First-principles data

| Formula | Symmetry | Method | Result |
|---|---|---|---|
| thiospinel CoRh2S4 | - | r2SCAN | density 5.51 g/cm³; energy above competing phases -18 meV/atom; cohesive energy 4.53 eV/atom |
| KNbV2O8 | R-3m | r2SCAN+rVV10 | density 3.02 g/cm³; cohesive energy 5.97 eV/atom |
| LuIr2Si2 | P4/nmm | r2SCAN | density 12.61 g/cm³; energy above competing phases 30 meV/atom; cohesive energy 6.67 eV/atom; states at Fermi level 0.41 per eV per atom |
| YRuB2 | Pnma | r2SCAN | density 7.06 g/cm³; energy above competing phases 2 meV/atom; cohesive energy 6.35 eV/atom; states at Fermi level 0.63 per eV per atom |
| CrMoO(PO4) | C2/c | r2SCAN+rVV10 | density 4.60 g/cm³; energy above competing phases 161 meV/atom; cohesive energy 5.57 eV/atom |
| inverse perovskite Ca3SnO | - | r2SCAN | density 3.79 g/cm³; energy above competing phases -60 meV/atom; cohesive energy 4.28 eV/atom |
| CsV2F6 | Imma | r2SCAN+U | density 4.00 g/cm³; energy above competing phases -35 meV/atom; states at Fermi level 0.18 per eV per atom |
| LiAgI2 | P4/nmm | r2SCAN | density 5.42 g/cm³; energy above competing phases 37 meV/atom; cohesive energy 2.55 eV/atom |